First-principles data

Within HSE06-D3(BJ) on r²SCAN+rVV10 geometries, a bilayer of α-In2Se3-type Ga2Te3 (fourfold side up) on α-In2Se3-type Ga2Te3 (fourfold side down) midway between AbBcA BcAaB and AbBcA CaBbC stacking (sites labeled bottom to top, uppercase for anions and lowercase for cations) (remark: not checked against measurements; a layer's own planes slip at some shifts, so it may keep its form only by symmetry; rough at this method's coarser settings; sensitive to the layer spacing, which this method didn't relax) is found to have an E − E(AbBcA BcAaB) of 35.47 meV per unit cell.